DFT results

Se$_{8}$VWZr$_{2}$, 2D slab by PBE (remark: not the ground state; doubtful) => total magnetic moment per atom 0.16 μ_B/atom